Computed values

formula	space group	method	remark	ω<sub>max</sub>(Γ) [cm^-1]
Th2Te4O11Cl2	P-1	r²SCAN+rVV10	without LO-TO splitting	856
triclinic Na<sub>3</sub>LuTiO<sub>5</sub>	No. 1	DFT-HSE06	without LO-TO splitting	650
LiLaTa2O7	I-4m2	DFT-r2SCAN	without LO-TO splitting	923
olivine NaYGeO<sub>4</sub>	-	DFT-r2SCAN	without LO-TO splitting	839
orthorhombic CaNH	No. 62	DFT-r2SCAN	without LO-TO splitting	3358
monoclinic Tl<sub>2</sub>Hg<sub>3</sub>Se<sub>4</sub>	No. 15	r²SCAN+rVV10	without LO-TO splitting	238
Sc8O11	P-1	DFT-r2SCAN	without LO-TO splitting	672
triclinic Sr<sub>2</sub>V<sub>2</sub>O<sub>7</sub>	-	DFT-r2SCAN	without LO-TO splitting	948
MgIn2Te4	I-42m	r²SCAN+rVV10	without LO-TO splitting	258
cubic Cs<sub>2</sub>LiBiCl<sub>6</sub>	No. 225	r²SCAN+rVV10	without LO-TO splitting	283
beta-Na2ThF6	-	r²SCAN+rVV10	without LO-TO splitting	464
tetragonal LaPaO<sub>4</sub>	No. 141	DFT-r2SCAN	without LO-TO splitting	624
tetragonal Na<sub>2</sub>CdSnTe<sub>4</sub>	No. 121	r²SCAN+rVV10	without LO-TO splitting	197
CdGa2Te2Cl4	P2/m	r²SCAN+rVV10	without LO-TO splitting	401
monoclinic AgAuS	No. 12	DFT-r2SCAN	without LO-TO splitting	376
rhombohedral CsLuO<sub>2</sub>	No. 160	DFT-r2SCAN	without LO-TO splitting	482
NaVF6	P312	DFT-r2SCAN	without LO-TO splitting	674
tetragonal CsH<sub>3</sub>	No. 123	DFT-HSE06	without LO-TO splitting	3639
monoclinic Cd(SeCN)<sub>2</sub>	No. 14	DFT-r2SCAN	without LO-TO splitting	2161
rhombohedral Li<sub>3</sub>TlCl<sub>6</sub>	No. 146	r²SCAN+rVV10	without LO-TO splitting	293
NaPaO3	R3c	r²SCAN+rVV10	without LO-TO splitting	791
rhombohedral Cs<sub>2</sub>RbAu<sub>3</sub>P<sub>2</sub>	No. 166	r²SCAN+rVV10	without LO-TO splitting	325
AuK3Te2	R-3c	r²SCAN+rVV10	without LO-TO splitting	195
Li3BiBr3Cl3	P31m	DFT-r2SCAN	without LO-TO splitting	348
rhombohedral Ba<sub>2</sub>LaSbO<sub>6</sub>	No. 148	DFT-PBEsol	without LO-TO splitting	699
monoclinic Pb<sub>2</sub>SnClF<sub>5</sub>	No. 8	r²SCAN+rVV10	without LO-TO splitting	384
NbP3O10	P21	DFT-r2SCAN	without LO-TO splitting	1357
ZrPtSn	F-43m	DFT-r2SCAN	without LO-TO splitting	191
triclinic TlI<sub>2</sub>	No. 2	r²SCAN+rVV10	without LO-TO splitting	121
monoclinic BiTaO<sub>4</sub>	No. 15	DFT-PBEsol	without LO-TO splitting	748
Ta2O5	I-4	DFT-r2SCAN	without LO-TO splitting	1021
tetragonal KAlPo<sub>2</sub>	No. 140	r²SCAN+rVV10	without LO-TO splitting	310